Simulation summary

r2SCAN meta-GGA predicts that Sc5Si2 (C2/m) has a density of 3.08 g/cm3, a cohesive energy of 4.67 eV per atom and a density of states at the Fermi level of 0.794 per eV per atom.

r2SCAN meta-GGA predicts that Fe3Ge2Te6 (P-31c, No. 163) has a density of 6.04 g/cm3, a cohesive energy of 3.21 eV per atom and a density of states at the Fermi level of 0.054 per eV per atom.

OFR2 predicts that B2 VMn has a density of 7.64 g/cm3 and a density of states at the Fermi level of 0.25 per eV per atom.

r2SCAN meta-GGA gives SrLa3SbSe4 (C2/m, No. 12) a density of 5.44 g/cm3, an energy above the lowest-energy combination of other phases of 94 meV per atom, a cohesive energy of 5.00 eV per atom and a density of states at the Fermi level of 0.10 per eV per atom.

r2SCAN meta-GGA predicts that Ga3AlO3 (C2/m, No. 12) has a density of 5.37 g/cm3, an energy above the lowest-energy combination of other phases of 157 meV per atom, a cohesive energy of 4.73 eV per atom and a density of states at the Fermi level of 0.16 per eV per atom.

r2SCAN meta-GGA gives CuGa2Si2N5 (P1) a density of 5.29 g/cm3, an energy above the lowest-energy combination of other phases of 88 meV per atom and a cohesive energy of 5.06 eV per atom.

r2SCAN meta-GGA predicts that GaTaO2 (Pmma, No. 51) has a density of 7.89 g/cm3, an energy above the lowest-energy combination of other phases of 59 meV per atom, a cohesive energy of 6.26 eV per atom and a density of states at the Fermi level of 0.07 per eV per atom.

r2SCAN meta-GGA predicts that W3SiN6 (P-6m2, No. 187) has a density of 9.85 g/cm3, an energy above the lowest-energy combination of other phases of 113 meV per atom, a cohesive energy of 6.36 eV per atom and a density of states at the Fermi level of 0.13 per eV per atom.

r2SCAN meta-GGA gives dhcp FeH (P63/mmc, No. 194) a density of 6.90 g/cm3, an energy above the lowest-energy combination of other phases of 71 meV per atom, a cohesive energy of 3.43 eV per atom and a density of states at the Fermi level of 0.47 per eV per atom.

r²SCAN+rVV10 predicts that Tl2TeO6 (Pbcn) has a density of 8.95 g/cm3, an energy above the lowest-energy combination of other phases of 37 meV per atom and a cohesive energy of 3.68 eV per atom.

r2SCAN meta-GGA gives Fe2Co2B (C2/m) a density of 8.01 g/cm3, an energy above the lowest-energy combination of other phases of 71 meV per atom, a cohesive energy of 5.17 eV per atom and a density of states at the Fermi level of 0.48 per eV per atom.

r²SCAN+rVV10 predicts that GeSb2S7 (P-1, No. 2) has a density of 2.99 g/cm3, an energy above the lowest-energy combination of other phases of 93 meV per atom and a cohesive energy of 3.30 eV per atom.

r²SCAN+rVV10 gives CuTi2SbO6 (P21/c) a density of 5.60 g/cm3, an energy above the lowest-energy combination of other phases of 75 meV per atom, a cohesive energy of 5.81 eV per atom and a density of states at the Fermi level of 0.22 per eV per atom.

r²SCAN+rVV10 gives ScAlZrSe5 (P63mc) a density of 4.81 g/cm3, an energy above the lowest-energy combination of other phases of 123 meV per atom and a cohesive energy of 4.83 eV per atom.

r²SCAN+rVV10 predicts that SnIrTeSe6 (P-31c, No. 163) has a density of 6.93 g/cm3, an energy above the lowest-energy combination of other phases of 4 meV per atom, a cohesive energy of 3.61 eV per atom and a density of states at the Fermi level of 0.44 per eV per atom.

r²SCAN+rVV10 gives CuGa2PS2 (I-4m2, No. 119) a density of 4.35 g/cm3, an energy above the lowest-energy combination of other phases of 19 meV per atom and a cohesive energy of 3.94 eV per atom.